Simulation summary

[HSE06-D3(BJ)//r²SCAN+rVV10 with a CCSD(T) cluster correction] F-terminated α-quartz SiO2(0001) (9.7 F/nm²), etch step (*O)SiF3 + HF(g) + NH3(g) → *OH + NH3(g) + SiF4(g) (HF breaking the last Si-O back bond, with NH3 as the proton's relay; once the site has reacted with 1 HF), 1.44 nm² slab model (remark: r2SCAN+rVV10 missed its lab check on barriers; a barrierless path may exist): Ea from an intermediate = 0.81 eV, barrier height relative to the separated reactants = -0.04 eV, reverse barrier from the adsorbed products = 1.06 eV, effective barrier (largest energy rise from an earlier to a later state along the pathway, including desorption) = 1.01 eV